Computed values

With r2SCAN meta-GGA, we obtain for the (001) surface of SrLaNi2N2 in P-4m2 a surface energy per unit area of 1.14 J/m2.